rev-vdW-DF2//r2SCAN+rVV10 run on AlMe3 adsorbed on α-cristobalite SiO2(101) with 4.9 OCH3 per nm², molecular adsorbate, areal density 0.61 nm⁻² (remark: not checked against measurements; counts from the monomer, though the vapour can be largely dimers; at best metastable, as a reacted form is lower in r2SCAN+rVV10) finished: adsorption energy (negative if bound) = -0.83 eV